First-principles data

Formula	Space group	System	Functional	Remark	Work function [eV]
(100)-oriented monoclinic Sb₅Se₅S₂ surface	C2/m	13.1 Å film	BEEF-vdW	doubtful	4.58